Computed values

* Ti3Fe3Ge2Si (P-62m): DFT (r2SCAN) V_zz(Ti) -1.05 ×10²¹ V/m², Ti quadrupolar asymmetry parameter η_Q 0.80, Ti quadrupolar coupling constant C_Q (absolute value) 6.27 MHz, position of the highest-frequency peak in the titanium NQR spectrum 1.25 MHz, V_zz(Fe) -1.35 ×10²¹ V/m², Fe quadrupolar asymmetry parameter η_Q 0.81
* Ir2O2F3 (C2/c): DFT (r2SCAN) elastic constant C44 106 GPa, elastic constant C55 37.4 GPa, elastic constant C66 54.3 GPa, elastic constant C15 29.0 GPa, elastic constant C25 -11.8 GPa, elastic constant C35 -9.1 GPa